Calculated properties

[LDA] intermetallic AgCu2Au in P3m1: density of states within about 0.2 eV of the Fermi level = 0.279 states/eV per atom, mean Fermi velocity = 11.71 10⁵ m/s
[PBEsol] tungsten aluminum boride WAlB3 in Cm: density of states within about 0.2 eV of the Fermi level = 0.095 states/eV per atom
[r²SCAN] ordered Sn0.25Ge0.75 in P-4m2, (110) biaxial strain, ε = -1%: density of states within about 0.2 eV of the Fermi level = 0.025 states/eV per atom, energy relative to the unstrained cell = 1.869 meV/atom, mean in-plane stress, positive in tension = -1.170 GPa
[PBE] CoCuAl2 in Cmme, +1.5% biaxial strain in the (001) plane: density of states within about 0.2 eV of the Fermi level = 0.128 states/eV per atom, energy relative to the unstrained cell = 5.371 meV/atom
[LDA] niobium stannide in Pm-3m, sheared by +2.4% between the [001] and [110] axes: density of states within about 0.2 eV of the Fermi level = 0.993 states/eV per atom
[WC] intermetallic LaCu2 in P6/mmm: density of states within about 0.2 eV of the Fermi level = 0.603 states/eV per atom, mean Fermi velocity = 5.465 10⁵ m/s
[WC] ordered Hf0.5Ti0.5Si in Pmn2_1, +1% strain applied along the [100] axis: density of states within about 0.2 eV of the Fermi level = 0.265 states/eV per atom
[r²SCAN] Nb2CAs MAX phase in P63/mmc, -0.75% biaxial strain in the (0001) plane: density of states within about 0.2 eV of the Fermi level = 0.343 states/eV per atom, energy relative to the unstrained cell = 1.929 meV/atom, mean in-plane stress, positive in tension = -2.574 GPa
[PBEsol] intermetallic PdNi2 in C2/c, +1.6% (010) biaxial strain, out-of-plane dimension fixed: density of states within about 0.2 eV of the Fermi level = 1.663 states/eV per atom, spin polarisation near the Fermi level = -81.44 %, largest spin moment on one atom = 0.797 μB, energy relative to the unstrained cell = 8.557 meV/atom, mean in-plane stress, positive in tension = 7.451 GPa
[PBEsol] titanium tantalum boride TiTaB2 in R-3m, same cell size and shape as TiTaC2: density of states within about 0.2 eV of the Fermi level = 0.309 states/eV per atom, mean Fermi velocity = 7.455 10⁵ m/s
[PBEsol] SiC in P-6m2: density of states within about 0.2 eV of the Fermi level = 0.283 states/eV per atom, mean Fermi velocity = 10.85 10⁵ m/s, energy relative to the R3m structure = 1235 meV/atom
[PBEsol] intermetallic Pd2Pb3 in P-3m1: density of states within about 0.2 eV of the Fermi level = 0.445 states/eV per atom, Drude plasma energy (mean over directions) = 6.037 eV, Drude plasma energy (in the basal plane) = 5.960 eV, Drude plasma energy (along c) = 6.188 eV, resistivity times mean free path, ρλ (mean over directions) = 11.95 10⁻¹⁶ Ω m², resistivity times mean free path, ρλ (in the basal plane) = 12.10 10⁻¹⁶ Ω m²
[PBEsol] palladium(II) selenide in F-43m: density of states within about 0.2 eV of the Fermi level = 0.869 states/eV per atom, mean Fermi velocity = 6.452 10⁵ m/s, energy relative to the P42/m structure = 254.1 meV/atom
[PBEsol+SOC] tantalum molybdenum sulfide TaMoS4 in P-6m2, (0001) biaxial strain, ε = +0.75%: density of states within about 0.2 eV of the Fermi level = 0.377 states/eV per atom
[PBEsol] Ta3Ge4Si2 in C222, +2% strain along the [001] axis, no transverse cell relaxation: density of states within about 0.2 eV of the Fermi level = 0.408 states/eV per atom, uniaxial stress, positive in tension = 8.208 GPa
[PBEsol] intermetallic YMnAl in P4/nmm: density of states within about 0.2 eV of the Fermi level = 0.882 states/eV per atom, spin polarisation near the Fermi level = -39.07 %, shear modulus (Hill average) = 32.32 GPa, Young's modulus (Hill average) = 85.36 GPa, elastic constant C11 = 136.4 GPa, elastic constant C12 = 51.56 GPa
[PBE+D3(BJ)] ZrHf2Se4Te2 in C2/m, (100) biaxial strain, ε = +1.2% (remark: doubtful): density of states within about 0.2 eV of the Fermi level = 0.153 states/eV per atom
[BLYP] ZrBr2 in Fm-3m: density of states within about 0.2 eV of the Fermi level = 2.029 states/eV per atom, mean Fermi velocity = 1.614 10⁵ m/s, Drude plasma energy (mean over directions) = 2.692 eV, resistivity times mean free path, ρλ (mean over directions) = 12.31 10⁻¹⁶ Ω m²
[PBE+D3(BJ)] molybdenum rhenium sulfide Mo2ReS6 in P3m1, (0001) biaxial strain, ε = +1.5%: density of states within about 0.2 eV of the Fermi level = 0.369 states/eV per atom, spin polarisation near the Fermi level = 25.09 %, largest spin moment on one atom = 0.484 μB, energy relative to the unstrained cell = 3.730 meV/atom, mean in-plane stress, positive in tension = 2.522 GPa
[PBE] CrCo2Al in Fm-3m, +2.4% biaxial strain in the (001) plane: density of states within about 0.2 eV of the Fermi level = 0.921 states/eV per atom, mean Fermi velocity = 1.352 10⁵ m/s, spin polarisation near the Fermi level = 99.31 %, largest spin moment on one atom = 1.494 μB
[PBE] Zr3CN2 in P-3m1, +2% (0001) biaxial strain, out-of-plane dimension fixed: density of states within about 0.2 eV of the Fermi level = 0.308 states/eV per atom
[r²SCAN] WPtS2Se2, sheet: density of states within about 0.2 eV of the Fermi level = 0.467 states/eV per atom
[LDA] cobalt nickel silicide CoNi2Si6 in Immm, -1.5% (001) biaxial strain, out-of-plane dimension fixed: density of states within about 0.2 eV of the Fermi level = 0.129 states/eV per atom, energy relative to the unstrained cell = 8.164 meV/atom, mean in-plane stress, positive in tension = -7.077 GPa
[LDA] intermetallic TaWCo6 in P4/mmm, (001) biaxial strain, ε = -0.8%: density of states within about 0.2 eV of the Fermi level = 0.959 states/eV per atom
[PBE] NbBiI in P3m1: density of states within about 0.2 eV of the Fermi level = 1.052 states/eV per atom, mean Fermi velocity = 2.799 10⁵ m/s
[PBEsol] bismuth manganese iron oxide Bi2MnFeO6 in R3, (0001) biaxial strain, ε = -1%: density of states within about 0.2 eV of the Fermi level = 0.396 states/eV per atom, spin polarisation near the Fermi level = -97.56 %, largest spin moment on one atom = 3.465 μB, energy relative to the unstrained cell = 2.089 meV/atom, mean in-plane stress, positive in tension = -2.681 GPa
[PBEsol] hafnium zirconium titanium nitride HfZrTiN3 in Imm2, -1.5% strain applied along the [100] axis: density of states within about 0.2 eV of the Fermi level = 0.372 states/eV per atom, energy relative to the unstrained cell = 3.118 meV/atom, uniaxial stress, positive in tension = -5.893 GPa
[PBEsol] calcium nickel silicide CaNi2Si2 in I4/mmm: density of states within about 0.2 eV of the Fermi level = 0.578 states/eV per atom, Drude plasma energy (mean over directions) = 5.457 eV, Drude plasma energy (in the basal plane) = 5.457 eV, Drude plasma energy (along c) = 5.458 eV, resistivity times mean free path, ρλ (mean over directions) = 9.342 10⁻¹⁶ Ω m², resistivity times mean free path, ρλ (in the basal plane) = 8.718 10⁻¹⁶ Ω m²
[PBE+D3(BJ)] intermetallic MgCu2 in I4/mmm, +1.5% strain applied along the [100] axis: density of states within about 0.2 eV of the Fermi level = 0.307 states/eV per atom, mean Fermi velocity = 10.68 10⁵ m/s, uniaxial stress, positive in tension = -0.393 GPa
[PBEsol] hafnium niobium nitride Hf4NbN5 in R-3m: density of states within about 0.2 eV of the Fermi level = 0.320 states/eV per atom
[PBE] monoclinic Cr3Se4, +0.8% strain applied along the [010] axis: density of states within about 0.2 eV of the Fermi level = 0.329 states/eV per atom, spin polarisation near the Fermi level = 81.97 %, largest spin moment on one atom = 3.379 μB, energy relative to the unstrained cell = 0.327 meV/atom, uniaxial stress, positive in tension = 0.715 GPa; vs lab value: unstrained Cr3Se4 (C2/m): ordered moment = 4 μB (for Cr, 4.2 K, Cr I site)
[PBE] titanium tungsten nitride TiWN in P3m1, +3% strain applied along the [0001] axis: density of states within about 0.2 eV of the Fermi level = 0.480 states/eV per atom, mean Fermi velocity = 4.971 10⁵ m/s, energy relative to the unstrained cell = 10.92 meV/atom, uniaxial stress, positive in tension = 9.072 GPa